Simulation summary

MgZrZn (P4/nmm) / N12 / lowest zone-center optical phonon frequency (negative if imaginary): 58.68 cm-1
Ti₂GeO (R-3m) / DFT (r2SCAN) / E_form: -1.4 eV/atom